r2SCAN+rVV10 predicts that a surface Ni atom (bonded to 9 Ni, and to Cl of the adsorbate; level with the adsorbate-free surface's top heavy atom; one of 3 alike) beside the adsorbed product of the step MoO2Cl2 → MoO2Cl* + Cl* on pristine nickel (111) substrate (surface concentration Γ = 1.20 nm⁻²) (remark: the product may have lower forms) has a minimum Ni–Ni bond length of 2.40 Å, a max. Ni-Ni bond distance of 2.52 Å and a bond length between surface Ni and adsorbate Cl of 2.30 Å.